gas-phase F-loss channel [CoF₃]⁺ → [CoF₂]⁺ + F | ωB97M-V//ωB97X-D3(BJ) (remark: not checked against measurements; a ground state's spin is unsure) | reaction energy for dissociation at 0 K: 0.83 eV
gas-phase dissociation Hf(SiMe3)(OMe)3⁺ → Hf(OMe)3⁺ + SiMe3 | ωB97M-V//ωB97X-D3(BJ) (remark: not checked against measurements) | reaction energy for dissociation at 0 K: 1.77 eV
gas-phase dissociation CF3CHFCHF2⁻ (much stretched) → CHF2CHF + CF3⁻, parent molecule: 1,1,1,2,3,3-hexafluoropropane | ωB97M-V//ωB97X-D3(BJ) (remark: not checked against measurements) | reaction energy for dissociation at 0 K: 2.30 eV
gas-phase dissociation SiEtF3⁻ → SiF3 + C2H5⁻ | ωB97M-V//ωB97X-D3(BJ) (remark: not checked against measurements; the ion is at best metastable; a dipole-bound anion wouldn't show in this basis) | reaction energy for dissociation at 0 K: 3.55 eV
Si(OH)⁻ + O dissociation channel of isolated SiO(OH)⁻ | ωB97M-V//ωB97X-D3(BJ) (remark: not checked against measurements) | reaction energy for dissociation at 0 K: 7.94 eV
the gas-phase dissociation TaOF3⁺ → TaF3 + O⁺ | ωB97M-V//ωB97X-D3(BJ) (remark: not checked against measurements) | reaction energy for dissociation at 0 K: 9.75 eV
gas-phase dissociation InMe(OAc)⁻ → InMe + OAc⁻ | ωB97M-V//ωB97X-D3(BJ) (remark: not checked against measurements) | reaction energy for dissociation at 0 K: 1.51 eV
the gas-phase dissociation GaH2Ph⁺ → GaH2⁺ + Ph | ωB97M-V//ωB97X-D3(BJ) (remark: not checked against measurements) | reaction energy for dissociation at 0 K: 1.78 eV
dissociation of rearranged HfH₃(SH)⁺ into HfH₂(SH)⁺ and H in the gas phase | ωB97M-V//ωB97X-D3(BJ) (remark: not checked against measurements) | reaction energy for dissociation at 0 K: 1.59 eV
dissociation of MnCl(CO)₄⁺ into MnCl(CO)₃⁺ and CO in the gas phase | ωB97M-V//ωB97X-D3(BJ) (remark: not checked against measurements; far from the other functionals) | reaction energy for dissociation at 0 K: 0.38 eV
neutral loss of TiH₂ from rearranged gaseous TiH₂F⁺ yielding F⁺ | ωB97M-V//ωB97X-D3(BJ) (remark: not checked against measurements) | reaction energy for dissociation at 0 K: 16.18 eV
the gas-phase dissociation NiHF⁻ → NiH⁻ + F | ωB97M-V//ωB97X-D3(BJ) (remark: not checked against measurements; a ground state's spin is unsure) | reaction energy for dissociation at 0 K: 5.97 eV
gas-phase release of a singly charged fluorine cation from IrF₅⁺ to form IrF₄ | ωB97M-V//ωB97X-D3(BJ) (remark: not checked against measurements; includes a large, rough spin-orbit shift) | reaction energy for dissociation at 0 K: 7.04 eV
gas-phase dissociation GaMe(OEt)⁻ → GaMe + OEt⁻ | ωB97M-V//ωB97X-D3(BJ) (remark: not checked against measurements) | reaction energy for dissociation at 0 K: 2.12 eV
gas-phase release of a singly charged fluorine cation from GeF₃⁺ to form GeF₂ | ωB97M-V//ωB97X-D3(BJ) (remark: not checked against measurements) | reaction energy for dissociation at 0 K: 10.08 eV
the gas-phase dissociation ZrFCl3⁻ → ZrCl3 + F⁻ | ωB97M-V//ωB97X-D3(BJ) (remark: not checked against measurements) | reaction energy for dissociation at 0 K: 4.59 eV
gas-phase dissociation PdCp(OH)⁻ → Pd(OH)⁻ + Cp | ωB97M-V//ωB97X-D3(BJ) (remark: not checked against measurements) | reaction energy for dissociation at 0 K: 2.77 eV
gas-phase I-loss channel [InI₂]⁺ → [InI]⁺ + I | ωB97M-V//ωB97X-D3(BJ) (remark: not checked against measurements) | reaction energy for dissociation at 0 K: 2.29 eV
the gas-phase dissociation PCl2(NCO)⁻ → PCl2 + NCO⁻ | ωB97M-V//ωB97X-D3(BJ) (remark: not checked against measurements) | reaction energy for dissociation at 0 K: 1.49 eV
gas-phase dissociation Se(NMe2)(OH)⁺ → Se(OH)⁺ + NMe2 | ωB97M-V//ωB97X-D3(BJ) (remark: not checked against measurements) | reaction energy for dissociation at 0 K: 3.58 eV
removal of one neutral NiPr₂ fragment from the free SnCl₃(NiPr₂)⁻ ion to leave SnCl₃⁻ | ωB97M-V//ωB97X-D3(BJ) (remark: not checked against measurements) | reaction energy for dissociation at 0 K: 0.36 eV
gas-phase Br-loss channel [CHBr]⁺ → [CH]⁺ + Br | ωB97M-V//ωB97X-D3(BJ) (remark: not checked against measurements) | reaction energy for dissociation at 0 K: 4.98 eV
gas-phase dissociation TaO(OMe)⁻ → Ta(OMe)⁻ + O | ωB97M-V//ωB97X-D3(BJ) (remark: not checked against measurements) | reaction energy for dissociation at 0 K: 8.80 eV
SnI⁻ + I dissociation channel of isolated SnI₂⁻ | ωB97M-V//ωB97X-D3(BJ) (remark: not checked against measurements) | reaction energy for dissociation at 0 K: 2.98 eV